Computed values

r2SCAN+rVV10 gives an antipolar Pbca Hf0.5Zr0.5O2 (010) slab in vacuum (6 cation layers) (indices based on a 10.0 × 5.2 × 5.1 Å unit cell, layered Hf/Zr ordering, 5 adsorbed H2O per face, 51 Å² surface cell) (remark: not checked against measurements) a surface excess stress parallel to the cell edge of length 5.06 Å (positive values indicate tension) of -1.99 N/m, a surface stress ⊥ 5.06 Å cell edge (+ tensile, − compressive) of -0.41 N/m and an absolute off-diagonal component of the surface stress tensor, with one axis along the 5.06 Å cell edge of 0.08 N/m.